Q: What does HSE06 with spin–orbit coupling give for valence-band holes in yttrium indium tungsten oxide YInWO6 in P4_2nm, No. 102?
A: The S (600 K, doping 1e+18 cm⁻³) is 690 μV/K, the S (600 K, doping 1e+19 cm⁻³) is 492 μV/K, the S (600 K, doping 1e+20 cm⁻³) is 296 μV/K and the S (600 K, doping 1e+21 cm⁻³) is 122 μV/K.